crystal; space group; theory; result; measured
Ag2NiF4; Pbam; hybrid DFT (HSE06); calculated minimum direct energy gap 2.85 eV; -
Sr2MnSi2O7; P-42_1m; hybrid DFT (HSE06); calculated minimum direct energy gap 4.32 eV; -
27R-SiC; R3m; hybrid DFT (HSE06); calculated minimum direct energy gap 4.20 eV; SiC (3C, F-43m): smallest direct gap 6.0 eV (298 K)
Ga2AlAsSe3; Cm; hybrid DFT (HSE06); "calculated minimum direct energy gap 1.48 eV; calculated Eg (with SOC) 1.37 eV"; -
Ag2CuPS4; I-4; hybrid DFT (HSE06); calculated minimum direct energy gap 2.48 eV; -
Li2BeGeS4; I-42m; hybrid DFT (HSE06); "calculated minimum direct energy gap 3.04 eV; calculated Eg (with SOC) 3.00 eV"; -
LiCaI3; R-3; hybrid DFT (HSE06); calculated minimum direct energy gap 5.13 eV; -
TlMgF3; Pm-3m; hybrid DFT (HSE06); calculated minimum direct energy gap 5.37 eV; -
NaSi2N3; Cmc21; hybrid DFT (HSE06); calculated minimum direct energy gap 5.83 eV; -
spinel CdAl2O4; -; hybrid DFT (HSE06); calculated minimum direct energy gap 4.48 eV; -
K6SrBr8; Fm-3m; hybrid DFT (HSE06); calculated minimum direct energy gap 5.70 eV; -
YInTe3; Cmc2_1; hybrid DFT (HSE06); calculated minimum direct energy gap 1.44 eV; -
Gd3NbO7; Cmcm; hybrid DFT (HSE06); calculated minimum direct energy gap 4.23 eV; -
Mg2SnSiN4; I-42m; hybrid DFT (HSE06); calculated minimum direct energy gap 3.18 eV; -
chalcopyrite AgGaTe2; -; hybrid DFT (HSE06); calculated minimum direct energy gap 1.25 eV; band gap 1.32 eV (chalcopyrite, 300 K)
BaB2Se6; Cmce; HSE06+D3; "calculated minimum direct energy gap 2.57 eV; mass density 4.94 g/cm³; energy relative to the most stable decomposition products 11 meV atom⁻¹"; -
orthorhombic CaHfO3; Pnma; hybrid DFT (HSE06); "calculated minimum direct energy gap 6.15 eV; calculated Eg (with SOC) 6.09 eV"; -
La3BiO6; R-3; hybrid DFT (HSE06); calculated minimum direct energy gap 3.97 eV; -
C4N4S3; Pbcn; hybrid DFT (HSE06); calculated minimum direct energy gap 3.64 eV; -
La2SnS5; Pbam; hybrid DFT (HSE06); calculated minimum direct energy gap 0.73 eV; -
Mg4Te3Se; P-4m2; hybrid DFT (HSE06); calculated minimum direct energy gap 3.06 eV; -
wolframite-type ScTaO4; P2/c; hybrid DFT (HSE06); calculated minimum direct energy gap 5.81 eV; -
MgSb2(PO4)2(OH)2; P1; hybrid DFT (HSE06); calculated minimum direct energy gap 4.89 eV; -
Ca2PbSnTe4; I-4m2; hybrid DFT (HSE06); "calculated minimum direct energy gap 1.35 eV; mass density 5.74 g/cm³; energy relative to the most stable decomposition products 16 meV atom⁻¹"; -